Computed values

orthorhombic (Pca2_1) Hf0.5Zr0.5O2(001) ferroelectric capacitor with Mo(110) electrodes at zero bias, 8 cation planes thick, ordered alloy, bcc Mo strained to fit the film, abrupt single-domain model, polarization counted from cubic fluorite, polarized from bottom to top, with one added O atom in the bottom electrode, one per 79 Å², neutral cell by r2SCAN+rVV10 (remark: not checked against measurements) → distance from the added O to the nearest O (after relaxation) 2.78 Å, post-relaxation distance from the extra O to its nearest Mo 2.03 Å